Calculated properties

According to hybrid DFT (HSE06), ZrPt6Ag (P4/mmm) has a heat of formation of -0.65 eV per atom.

According to HISS, the (100) surface of InGaAs2 (P-4m2) (10.4 Å film) has an electron affinity (EA) of 3.93 eV.